[PBEsol] iron(II) molybdate (FeMoO4) (Cmcm), lattice fixed to that of CuMoO4: net spin moment = 0.67 Bohr magnetons per atom
[r²SCAN] HfPd5 (Cmmm): crystallographic density D_x = 12.64 g/cm3, average nearest-neighbor distance = 2.773 Å, length of lattice vector a = 3.994 Å, cell parameter along the b axis = 11.71 Å, unit-cell edge length c = 3.992 Å, average distance from the Hf site to its 12 nearest neighbors = 2.792 Å
[PBEsol] In4Cu3Ni5 (P3m1): calculated band gap = 0.00 eV
[SCAN+rVV10] PdCs2F6 (Fm-3m), lattice fixed to that of Fr2PdF6 (remark: doubtful): hole effective mass (harmonic mean over directions) = 5.573 m₀
[HSE06] ZnMnPb2O2SeS (P3m1): calculated band gap = 1.53 eV
[HSE06] Al5InAs4P2 (P3m1): average volume per atom = 22.9 Å^3/atom
[r²SCAN] CoCuNi6 (P4/mmm): D(E) averaged from about 0.2 eV below to about 0.2 eV above E_F = 0.747 states/eV per atom, spin polarization near the Fermi level = -64.82 %, highest spin moment of any atom = 2.030 μ_B
[PET-OMAD-S+D3(BJ) (machine-learned potential)] C10H6N2Se2 (P-1): bulk modulus B_0 = 14 GPa
[B1WC] Sr2As2O2Se3 (C2/m), lattice fixed to that of Sr2Sb2O2Se3: calculated band gap = 1.40 eV
[LDA] VPtSSe3 (P3m1): D(E) averaged from about 0.2 eV below to about 0.2 eV above E_F = 0.466 states/eV per atom, spin polarization near the Fermi level = 71.05 %, highest spin moment of any atom = 1.215 μ_B
[r²SCAN] ordered Ta0.5Nb0.5Mo6 (R-3), +0.75% isotropic strain within the (0001) plane: length of lattice vector a = 11.94 Å, unit-cell edge length c = 5.463 Å, crystallographic density D_x = 10.53 g/cm3, average nearest-neighbor distance = 2.727 Å, minimum first-shell distance around Ta = 2.731 Å, d_max from Ta to its first coordination shell = 2.780 Å
[r²SCAN] Y2HfO5 (Cmcm), +2.4% biaxial strain in the (001) plane: d_max from Hf to its first coordination shell = 2.183 Å, out-of-plane strain ε_⊥ for the (001) orientation = -1.504 %
[evGW0@r2SCAN] Li7TaO6 (R3), -0.5% biaxial strain in the (10-10) plane: calculated smallest direct gap = 7.638 eV
[r²SCAN] W4V5 (P-3m1): calculated band gap = 0.00 eV
[PBEsol] Ag2Sr2PSb (P-6m2), under an applied pressure of 1.5 GPa: average volume per atom = 24.4 Å^3/atom
[HSEsol] Zr3As4 (I-43d): calculated band gap = 0.00 eV